Al2W [Fm-3m, cubic] / RPBE / average DOS within approximately ±0.2 eV of the Fermi level 1.132 states/eV per atom / Fermi velocity averaged over the Fermi surface 3.851 10⁵ m/s
In2SbCl [Pmn21], +2% uniaxial strain along [010], other dimensions held / GGA-PBEsol / computed energy band gap 0.27 eV